Calculated properties

| crystal | case | functional | remark | work function [eV] |
|---|---|---|---|---|
| WSSe | sheet | DFT-PBE | - | 5.19 |
| C | 2D form | DFT (LDA) | - | 4.65 |
| WTe2 | 2D form | DFT-PBEsol | - | 4.49 |
| MoNbS3Se | 2D form, uniaxially strained by +1.5% along a shortest lattice vector | rev-vdW-DF2 | doubtful | 6.19 |